1. tetragonal CdAs2 [No. 98], temperature: 900, bands: hse06, doping: 19: Boltzmann transport in two models of scattering (r2SCAN's bands fitted to HSE06's, with spin-orbit coupling) two-signed Seebeck coefficient at 900 K -227 μV/K